Simulation summary

crystal	space group	theory	mixing energy relative to Zn2SnSiP4 and Zn2SnSiSb4 in the I-4 structure [meV atom⁻¹]
ordered ZnSn0.5Si0.5SbP	P1, no. 1	MS-B86bl	32.54